Simulation summary

| crystal | symmetry | case | lab value | method | remark | E_f [eV/atom] |
|---|---|---|---|---|---|---|
| Au12Zn3Sn | P4/mmm | - | - | PET-OMAD-S (machine-learned potential) | - | -0.11 |
| La₅P₄Sb | C2/m | - | - | DFT-PBEsol | - | -1.48 |
| Sr3Sc2HfO9 | P-3m1 | - | - | DFT-PBEsol | - | -3.05 |
| NiAg₆ | R3̄m | - | - | DFT-PBEsol | - | 0.14 |
| theta-Al₂Cu | - | - | formation enthalpy -9.75 kcal/mol (298 K) | DFT-r2SCAN | - | -0.16 |
| HfPdHg₂ | P4/mmm | - | - | RPA@r²SCAN | - | -0.10 |
| CdV₂S₆ | C2/m | - | - | PET-OMat-S (machine-learned potential) | doubtful: it includes the strain energy of another functional's geometry | -0.50 |
| C4H4TlI3N2 | P-1 | - | - | r²SCAN+D3(BJ) | - | -0.17 |
| Mn₄Rh₄CuIr₃Si₄ | P4̄3m | - | - | DFT-PBEsol | - | -0.42 |
| Sc2Ag2Cu2InSn | P-4m2 | - | - | PET-MAD-S 1.6 (machine-learned potential) | - | -0.30 |
| Ga₄Al₄N₅As₃ | P3m1 | - | - | DFT-PBEsol | - | -0.50 |
| Nb₂Rh₂GaBi | I4̄2d | - | - | DFT-PBEsol | - | -0.34 |
| Ag₂SiTe₃ | Imm2 | - | - | DFT-PBEsol | - | -0.01 |
| Sr₂AuZn | P2₁/m | - | - | DFT-PBEsol | - | -0.47 |
| TiW₅Al₂ | P4̄m2 | - | - | SCAN | - | -0.15 |
| MgGe₂ | R3̄m | - | - | DFT (LDA) | - | -0.06 |
| MgY₂S₃ | P3̄m1 | - | - | TM | - | -1.94 |
| Pd₆PbSb | Cm | - | - | DFT-r2SCAN | - | -0.34 |
| Co₂Ni₃Pt₅Cu₆ | P1 | P1 order with 62% unlike pairs | - | SevenNet-0 (machine-learned potential) | - | -0.02 |
| Au2C2N2SeS | Pm | - | - | RPA@r²SCAN | doubtful: it includes the strain energy of another functional's geometry | 0.52 |
| VB3 | R-3m | - | - | TM | - | -0.55 |
| Nb₂SnMoSe₈ | Pmm2 | - | - | PET-OMat-S (machine-learned potential) | doubtful: it includes the strain energy of another functional's geometry | -0.52 |
| ZrMoSi | Pnma | - | - | optPBE-vdW | doubtful: it includes the strain energy of another functional's geometry | -0.67 |
| Cu₄Co₈Sn₃Si | R3̄m | - | - | DFT-PBEsol | - | -0.03 |
| MgCu₂SnTe₄ | I4̄2m | - | - | TM | - | -0.23 |
| Ge₃H₁₂AlN | R3m | - | - | DFT-HSE06 | doubtful: it includes the strain energy of another functional's geometry | 0.07 |
| Nb₂Ga₃Si | Fddd | - | - | DFT-PBEsol | - | -0.30 |
| Sr₂ZrTiO₆ | Fm3̄m | - | - | DFT-HSE06 | doubtful: it includes the strain energy of another functional's geometry | -3.33 |
| HfPd₅ | Cmmm | - | - | DFT-r2SCAN | - | -0.65 |
| KMn2F7 | Cmmm | - | - | TM | doubtful: it includes the strain energy of another functional's geometry | -2.58 |
| Sn4SiGe3 | Pmm2 | - | - | PET-MAD-S 1.6 (machine-learned potential) | - | 0.09 |
| CuNiSn₈ | C222 | - | - | PET-OMat-S (machine-learned potential) | - | -0.05 |